When (111) cleavage through a layer of substitutional In on Cu sites in cubic copper in Fm-3m (Γ_In = 18.09 nm⁻² (1 per primitive 2D cell), cell charge q = 0, cleaved between atomic planes spaced by 2.06 Å) is calculated with r2SCAN+rVV10 on r2SCAN geometries (remark: the same calculation in r2SCAN missed its lab check), the change in the relaxed work of separation per In atom (its segregation energy from the crystal to the new surface, negative if it embrittles) is -0.70 eV and the relative change in the relaxed work of separation (from the pure crystal's) is -54.2 %.

When cleavage through a sheet of In on Rh sites in the (111) plane of Rh in Fm-3m (4.0 In per nm² or 1 per 4 primitive cells of the plane, neutral cell, cut between atomic planes 2.19 Å apart) is calculated with r2SCAN (remark: this method missed its lab check; r2SCAN probably overstates the clean faces' magnetism), the change in the relaxed work of separation per In atom (its segregation energy from the crystal to the new surface, negative if it embrittles) is -1.15 eV and the relative change in the relaxed work of separation (from the pure crystal's) is -16.2 %.